PtGe (P6₃/mmc) by r2SCAN with the RPA's correction → mean energy of a set of vacancies with the RPA's correction 0.83 eV
BaPd₃Al₂ (P6/mmm) by r2SCAN with the RPA's correction → mean energy of a set of vacancies with the RPA's correction 1.22 eV
Pd₄Ge (P1̄) by r2SCAN with the RPA's correction → mean energy of a set of vacancies with the RPA's correction 1.14 eV
Mn₂VGe (Fm3̄m) by r2SCAN with the RPA's correction → mean energy of a set of vacancies with the RPA's correction 0.82 eV
fcc Cu by r2SCAN with the RPA's correction → mean energy of a set of vacancies with the RPA's correction 1.22 eV
L12 Pd₃Pb by r2SCAN with the RPA's correction → mean energy of a set of vacancies with the RPA's correction 1.64 eV
Cr₂SiB₂ (Cmmm) by r2SCAN with the RPA's correction → mean energy of a set of vacancies with the RPA's correction 0.93 eV
Pd2Cu (I4/mmm) by r2SCAN with the RPA's correction → mean energy of a set of vacancies with the RPA's correction 1.57 eV
NiAs-type PtBi (P63/mmc) by r2SCAN with the RPA's correction → mean energy of a set of vacancies with the RPA's correction 1.36 eV
PtGa (P6₃/mmc) by r2SCAN with the RPA's correction → mean energy of a set of vacancies with the RPA's correction 1.66 eV
Zr₂AlSi (Amm2) by r2SCAN with the RPA's correction → mean energy of a set of vacancies with the RPA's correction 2.66 eV
Ni2Si (Pnma) by r2SCAN with the RPA's correction → mean energy of a set of vacancies with the RPA's correction 0.75 eV